Simulation summary

Crystal & Symmetry & Case & experiment & Functional & Remark & Calculated band gap [eV] \\
\hline
KCdBi & P4/nmm & on the lattice of KMgBi & - & PBEsol+D3(BJ) & - & 0.00 \\
SnGeSi$_{10}$ & Cm & biaxially strained by -3.6% in the (010) plane, cell otherwise fixed & - & PBE & doubtful: the gap is so narrow that the bands may be crossed or inverted & 0.05 \\
Ge$_{2}$Sc$_{2}$Te$_{5}$ & P$\bar{3}$m1 & -1.2% isotropic strain within the (0001) plane & - & HSEsol & - & 0.98 \\
SnHfO3 & R-3 & -4.5% biaxial strain in the (0001) plane & - & rev-vdW-DF2 & - & 1.92 \\
LaBi$_{2}$FeO$_{6}$ & R3 & under 10 GPa pressure & - & LAK & - & 2.16 \\
PbTiO2Se & P4/mmm & on the lattice of PbTiO2S & - & HSE06 & - & 0.30 \\
AgCu2Pb & F-43m & on the lattice of AgCu2Sn & - & LDA & - & 0.00 \\
WO3 & Pm-3m & - & WO3 (γ, monoclinic I): band gap 2.6 eV (298 K) & PBE0@PBE & doubtful: the k-mesh, or the interpolation on it, may be too coarse & 2.75 \\
alpha-copper indium diselenide & - & under 0.5 GPa pressure & CuInSe2 (chalcopyrite, I-42d) at ambient pressure: band gap 1.04 eV (300 K) & HSE06 & - & 0.64 \\
InAlPAs & Pmm2 & - & - & GW (G₀W₀@PBE) & - & 1.71 \\
Ti2N2O & Cmc21 & +1.5% uniaxial strain along [100], other dimensions held & - & PBEsol & - & 2.07 \\
Mg$_{4}$TiSnO$_{8}$ & F$\bar{4}$3m & lattice parameters set to Mg$_{4}$SnSiO$_{8}$ values & - & HSEsol & - & 4.95 \\